Co(0001) (clean surface), Al atom (in C2H6Al; bonded to 2 C, and to 3 Co of the surface) of the adsorbed product of the step AlMe3 → AlMe2* + Me*, surface concentration Γ = 1.19 nm⁻²
functional: r2SCAN ΔSCF on r2SCAN+rVV10 geometries
remark: not checked against measurements; the product may have lower forms
core-level Al 2p3/2 binding-energy shift (relative to Al bonded to 3 C in gaseous AlMe3, after adding the adsorbate-free surface's work function): -2.14 eV
initial-state part of the Al 2p3/2 shift (relative to Al bonded to 3 C in gaseous AlMe3, after adding the adsorbate-free surface's work function): 1.09 eV
final-state (screening) part of the Al 2p3/2 shift (relative to Al bonded to 3 C in gaseous AlMe3, after adding the adsorbate-free surface's work function): -3.23 eV

(0001)-oriented AlN with three-quarters of a monolayer of fluorine atoms, referenced to the topmost aluminum layer, surface Al atom (bonded to 3 N and F; 1.8 Å below the adsorbate-free surface's top heavy atom) beside intact adsorbed WF6, surface concentration Γ = 1.00 nm⁻²
functional: HSE06 ΔSCF on r2SCAN+rVV10 geometries
remark: its lab check passed, but had no case like this; the slab has an unscreened polarization field; the slab's own field lowers the top's lines by roughly 0.55 eV against the substrate's; a bond of the surface opens
binding energy offset of the aluminum 2p3/2 photoemission peak from the substrate's own peak: 0.93 eV

hydroxyl-covered monoclinic HfO2(-111) with OH densities of 2.3 nm⁻² (terminal) and 2.3 nm⁻² (bridging), Al atom (bonded to C and 2 Cl, and to 2 O of the surface) of intact adsorbed AlMeCl2, surface concentration Γ = 0.76 nm⁻²
functional: HSE06 ΔSCF on r2SCAN+rVV10 geometries
remark: not checked against measurements; a bond of the surface opens
core-level Al 2p3/2 binding-energy shift (relative to Al bonded to C and 2 Cl in gaseous AlMeCl2): -2.53 eV

bare α-Al2O3(1-102), surface Al atom (bonded to 5 O, and to Br of the adsorbate; 0.1 Å below the adsorbate-free surface's top heavy atom) beside reacted HBr (split into Br (on Al) and H (on O)), coverage 0.82 per nm²
functional: HSE06 ΔSCF on r2SCAN+rVV10 geometries
remark: its lab check passed, but had no case like this; other products may be lower
binding energy offset of the aluminum 2p3/2 photoemission peak from the substrate's own peak: 0.08 eV